DFT results

clean (10-10) surface of wurtzite ZnO, C atom (in C2H6N; bonded to 3 H and N; one of 2 alike) of the adsorbed product of the step SiH(NMe2)3 → SiH(NMe2)2* + NMe2*, adsorbate coverage of 0.75 per nm² / r²SCAN+rVV10 (remark: the product may have lower forms) / shortest bond length C-H 1.09 Å / longest bond length C-H 1.10 Å / bond length C-N 1.46 Å / height above the adsorbate-free surface's top heavy atom 2.4 Å